compound  case  theory  contribution of lanthanum 5d atomic orbitals to the molecular orbital holding the excess electron in the relaxed anion [%]  contribution of lanthanum 6s atomic orbitals to the molecular orbital holding the excess electron in the relaxed anion [%]  proportion of the added electron's orbital lying outside the occupied shells of the free atoms at the optimized anion geometry [%]  r.m.s. radius of the attached electron's orbital in the geometry-optimised anion [angstrom]
gaseous LaCl2(SH)  name: dichloro(sulfanyl)lanthanum  ωB97M-V//ωB97X-D3(BJ)  46  42  12  2.4
gaseous LaI2(OH)  name: hydroxodiiodolanthanum  ωB97M-V//ωB97X-D3(BJ)  46  41  12  2.4